DFT results

HSE06-D3(BJ)//r²SCAN+rVV10 gives the etch step (*Si)GeBr3 + H2O(g) → *SiH + GeBr3(OH)(g) (H2O breaking the last Ge-Si back bond) on hydrogen-terminated silicon (111) with one Si-H bond per top-layer atom (1.15 nm² surface cell) (remark: its k-points omit Γ, so the gap may be too wide) a lowest unoccupied level of the slab (after the step, with any gaseous product gone, relative to vacuum) of -3.42 eV.